We ran r2SCAN on HSE06 geometries on Si on B's site next to a vacancy of B in BN [F-43m] (charge 0, spin 1, about Cs symmetry, nucleus: B with 4 N at 1.52 to 1.59 Å, 3.06 Å from the atom with the most spin, mean of 2 alike) (remark: in a test radical the isotropic part was over 25% off the all-electron value) and found that its ¹¹B Fermi contact term A_iso is -7.17 MHz and its dipolar hyperfine coupling T of ¹¹B (A∥ = a_iso + 2T) is 1.20 MHz.

We ran DD-r2SCAN on a tungsten-for-hafnium substitution adjacent to a silicon-for-hafnium substitution in m-hafnium dioxide (net spin 1 μB at charge +1 and 2 μB at charge 0, in a metastable form at charge 0) (remark: such barriers missed their lab check, and real ones can be far lower) and found that its Marcus barrier for conduction-band electron capture by the +1 charge state is 0.37 eV.

When a zinc-for-aluminum substitution adjacent to a magnesium-for-aluminum substitution in sapphire (aluminium oxide) (charge 0, spin 1, about C1 symmetry, nucleus: Al with 6 O at 1.83 to 2.01 Å, 1.84 Å from the atom with the most spin) is calculated with HSE06 hybrid DFT (remark: the isotropic part lacks core polarization), the isotropic ²⁷Al HFCC is -12.8 MHz and the ²⁷Al dipolar hyperfine coupling b (A_∥ = a_iso + 2b) is 0.67 MHz.

We ran HSE06 hybrid DFT on potassium in an interstitial position in ordered In0.5Al0.5P [P-4m2] and found that its nearest-neighbor K-Al distance (charge state +1) is 2.72 Å.

We ran RPBE on Rh2Si [Pnma] (Co2Si-type structure, axes b < a < c, in tension along [010], other stresses relaxed) (remark: past the first instability in r2SCAN) and found that its tensile Cauchy stress σ at a strain of 12.5% is 16.3 GPa, its tensile Cauchy stress σ at a strain of 15% is 17.7 GPa, its tensile Cauchy stress σ at a strain of 17.5% is 18.5 GPa, its tensile Cauchy stress σ at a strain of 18.8% is 18.2 GPa and its tensile Cauchy stress σ at a strain of 20% is 17.1 GPa.

When an O atom (bonded to 2 Ga and 1 Zn; 2.48 Å from the defect) at interstitial H (charge -1; as H on metal; nearest metals Ga at 1.6 Å, Ga at 2.1 Å, Ga at 2.5 Å, Ga at 3.0 Å and Ga at 3.7 Å) in amorphous oxide of Ga and Zn in the atomic ratio 5:1 is calculated with LAK on r2SCAN geometries (remark: such values missed their lab check; a learned potential made the glass; usually not the lowest form at this charge; includes a lasting rearrangement of the glass), the C_Q (e²qQ/h) of ¹⁷O is 4.73 MHz.

When vacant O site in amorphous InGaZnO4 (270 K/ps quench) (168-atom sample no. 8) is calculated with HISS + transition-state theory with r2SCAN prefactors (remark: a learned potential made the glass; not checked against measurements; corrected for the glass's own relaxation), the log D (base 10, D in cm²/s) at 100 °C with E_F pinned at the CBM and trapping in the 0 charge state is -22.6, the log D (base 10, D in cm²/s) at 200 °C with E_F pinned at the CBM and trapping in the 0 charge state is -18.1, the log D (base 10, D in cm²/s) at 300 °C with E_F pinned at the CBM and trapping in the 0 charge state is -15.2 and the log D (base 10, D in cm²/s) at 400 °C with E_F pinned at the CBM and trapping in the 0 charge state is -13.2.

When Sr interstitial in a-Ta2O5 (Fermi level at mid-gap) is calculated with HSE06 on r2SCAN geometries (remark: not checked against measurements; a learned potential made the glass), the charge state with the lowest formation energy is 2 e.